Calculated properties

DFT (PBEsol) run on cubic Ni₃S₄ in Fd3̄m, #227 finished: bulk modulus K = 136 GPa
SevenNet-0 (machine-learned potential) run on tetragonal InNaO in P4/mmm, #123 finished: bulk modulus K = 43 GPa
PW91 run on zinc-blende InP finished: bulk modulus K = 61 GPa [experiment: bulk modulus = 71.1 GPa (zincblende, 300 K, derived from measured elastic constants, ultrasonic wave velocity)]
DFT (PBE) run on cubic SnTe finished: bulk modulus K = 46 GPa [experiment: bulk modulus = 43.5 GPa (cubic, 300 K)]
rVV10 run on trigonal ScGe₂SbTe₅ in P3m1, #156 finished: bulk modulus K = 41 GPa
DFT (r2SCAN) run on tetragonal ZrSF₂ in P4/mmm, #123 finished: bulk modulus K = 96 GPa
PET-OMAD-S (machine-learned potential) run on rhombohedral Li₂HfMoO₆ in R3, #146 finished: bulk modulus K = 109 GPa
MACE-MPA-0 (machine-learned potential) run on cubic Ag₄In₇Sn in P4̄3m, #215 finished: bulk modulus K = 43 GPa
SCAN run on SnZrO3 in Pm-3m finished: bulk modulus K = 172 GPa
MACE-MPA-0 (machine-learned potential) run on rhombohedral PdPt₃ in R3̄m, #166 finished: bulk modulus K = 227 GPa
SevenNet-l3i5 (machine-learned potential) run on trigonal Cu₂CdSiO₄ in P3̄m1, #164 finished: bulk modulus K = 130 GPa
PET-MAD-S 1.6 (machine-learned potential) run on WNbGe2Si2 in P4mm finished: bulk modulus K = 166 GPa
vdW-DF-cx run on lonsdaleite-type Sn finished: bulk modulus K = 41 GPa [experiment: Sn (I41/amd): bulk modulus = 55 GPa (298 K)]
DFT (PBEsol) run on low cristobalite (SiO₂) finished: bulk modulus K = 22 GPa [experiment: bulk modulus = 16.4 GPa (α-cristobalite, 298 K, adiabatic, Voigt-Reuss-Hill average)]
MACE-MPA-0 (machine-learned potential) run on monoclinic Fe₂PtNi in P2/m, #10 finished: bulk modulus K = 200 GPa
DFT (r2SCAN) run on face-centered cubic Au finished: bulk modulus K = 155 GPa [experiment: bulk modulus = 166 GPa (298 K)]